Simulation summary

Q: What does r²SCAN give for Mg4PtCu in I422?
A: The density is 5.45 g/cm³, the energy above competing phases is 23 meV/atom, the cohesive energy is 3.17 eV/atom and the states at Fermi level is 0.36 per eV per atom.

Q: What does r²SCAN give for TlBiS2 in P-1 (non-spin-polarized)?
A: The density is 6.93 g/cm³ and the cohesive energy is 3.00 eV/atom.

In experiments on ScPO4 (I41/amd), the density is 3.71 g/cm³ (pretulite, calculated from X-ray cell).
Task: estimate the r²SCAN result for zircon-type ScPO4 in I4_1/amd.
Answer: density 3.69 g/cm³, energy above competing phases -151 meV/atom and cohesive energy 6.29 eV/atom

Task: estimate the r2SCAN+rVV10 result for YIn3N4 in Cm.
Answer: density 6.31 g/cm³, energy above competing phases 89 meV/atom and cohesive energy 4.47 eV/atom

Task: estimate the r2SCAN+rVV10 result for NaInGeSe4 in P21/c.
Answer: density 4.25 g/cm³, energy above competing phases 44 meV/atom and cohesive energy 3.33 eV/atom

Task: estimate the r2SCAN+U result for Mn3O2F4 in P42/mnm.
Answer: density 4.25 g/cm³ and energy above competing phases 30 meV/atom

Task: estimate the r²SCAN result for SrPb2O3 in Pnma.
Answer: density 7.24 g/cm³, energy above competing phases 52 meV/atom and cohesive energy 4.41 eV/atom

Q: What does r²SCAN give for Sm3Pd7Ga4 in C2/m?
A: The density is 9.62 g/cm³, the energy above competing phases is 6 meV/atom and the states at Fermi level is 0.40 per eV per atom.

As measured, CaS (Fm-3m) has a density of 2.56 g/cm³ (296.75 K) and a cohesive energy of 222 kcal/mol.
Q: What does r²SCAN give for rock-salt CaS in Fm-3m?
A: The density is 2.59 g/cm³, the energy above competing phases is -399 meV/atom and the cohesive energy is 4.98 eV/atom.

Task: estimate the r²SCAN result for MgAu2 in I4/mmm.
Answer: density 13.17 g/cm³, energy above competing phases 8 meV/atom, cohesive energy 3.32 eV/atom and states at Fermi level 0.29 per eV per atom

Task: estimate the r²SCAN result for alpha-NbO(PO4).
Answer: density 4.00 g/cm³ and cohesive energy 6.12 eV/atom

Task: estimate the r2SCAN+U result for SrV4O10 in P-1.
Answer: density 3.89 g/cm³ and energy above competing phases -8 meV/atom

Task: estimate the r2SCAN+rVV10 result for HgCd3Te4 in P-43m.
Answer: density 6.28 g/cm³, energy above competing phases 4 meV/atom and cohesive energy 2.27 eV/atom

Task: estimate the r²SCAN result for L12 NdPt3.
Answer: density 16.65 g/cm³, energy above competing phases 77 meV/atom and states at Fermi level 0.66 per eV per atom

Task: estimate the r²SCAN result for Ta5Mo3 in Im-3m.
Answer: density 14.61 g/cm³, energy above competing phases 47 meV/atom, cohesive energy 7.21 eV/atom and states at Fermi level 1.02 per eV per atom

Q: What does r²SCAN give for Nb6AuIn in P4/mmm?
A: The density is 9.85 g/cm³, the energy above competing phases is 27 meV/atom, the cohesive energy is 5.64 eV/atom and the states at Fermi level is 0.78 per eV per atom.

Q: What does r²SCAN give for Fe2Rh in Cmcm?
A: The density is 9.22 g/cm³, the energy above competing phases is 9 meV/atom, the cohesive energy is 5.11 eV/atom and the states at Fermi level is 0.39 per eV per atom.

Task: estimate the r2SCAN+rVV10 result for Li3Cu2Zn4 in P-3m1.
Answer: density 5.89 g/cm³, energy above competing phases 4 meV/atom, cohesive energy 2.36 eV/atom and states at Fermi level 0.27 per eV per atom

Task: estimate the r²SCAN result for ordered Sr0.75Ca0.25S in Cmmm.
Answer: density 3.38 g/cm³, energy above competing phases 14 meV/atom and cohesive energy 4.86 eV/atom

Q: What does r2SCAN0 give for Ba8LaZr7O24 in Pm-3m?
A: The density is 6.19 g/cm³ and the energy above competing phases is 81 meV/atom.

Task: estimate the r2SCAN+rVV10 result for Cd12Zn3PdTe16 in Fmm2.
Answer: density 5.84 g/cm³ and cohesive energy 2.50 eV/atom

Q: What does r²SCAN give for BiGaO4 in Cmmm?
A: The density is 8.07 g/cm³, the energy above competing phases is 80 meV/atom and the cohesive energy is 4.10 eV/atom.

Task: estimate the r2SCAN+rVV10 result for ThCCl in C2/m.
Answer: density 7.14 g/cm³, energy above competing phases -74 meV/atom, cohesive energy 6.61 eV/atom and states at Fermi level 0.37 per eV per atom

Task: estimate the r²SCAN result for Pd13Ga5 in C2/m.
Answer: density 10.89 g/cm³, energy above competing phases -3 meV/atom, cohesive energy 4.30 eV/atom and states at Fermi level 0.25 per eV per atom

When YAlO3 (Pnma) is measured, the density is 5.35 g/cm³ (perovskite, from unit-cell volume).
Task: estimate the r²SCAN result for YAP (YAlO3).
Answer: density 5.35 g/cm³, energy above competing phases -2 meV/atom and cohesive energy 6.88 eV/atom

Q: What does r²SCAN give for Ca3Ir2Ga2 in Pbcm?
A: The density is 6.93 g/cm³, the energy above competing phases is -13 meV/atom, the cohesive energy is 4.39 eV/atom and the states at Fermi level is 0.38 per eV per atom.

Task: estimate the r²SCAN result for Bi2TiO5 in Cmc2_1.
Answer: density 7.30 g/cm³, energy above competing phases 13 meV/atom and cohesive energy 4.98 eV/atom

Experiment gives K2HfF6 (C2/c) a density of 4.76 g/cm³.
Q: What does r²SCAN give for K2HfF6 in Fm-3m?
A: The density is 4.00 g/cm³, the energy above competing phases is 92 meV/atom and the cohesive energy is 5.10 eV/atom.

Q: What does r²SCAN give for Mo3Si4 in I4/mmm?
A: The density is 6.94 g/cm³, the energy above competing phases is 34 meV/atom, the cohesive energy is 5.48 eV/atom and the states at Fermi level is 0.24 per eV per atom.

Q: What does r²SCAN give for Zr2CdIn in Cmmm?
A: The density is 7.86 g/cm³, the energy above competing phases is -5 meV/atom, the cohesive energy is 4.02 eV/atom and the states at Fermi level is 0.69 per eV per atom.

Q: What does r2SCAN+rVV10 give for MoSb3C8N8H20F24 in P1?
A: The density is 2.82 g/cm³, the energy above competing phases is 145 meV/atom and the cohesive energy is 4.14 eV/atom.

Task: estimate the r²SCAN result for Ca4Ag3In in Pmm2.
Answer: density 4.50 g/cm³, energy above competing phases 27 meV/atom, cohesive energy 2.77 eV/atom and states at Fermi level 0.67 per eV per atom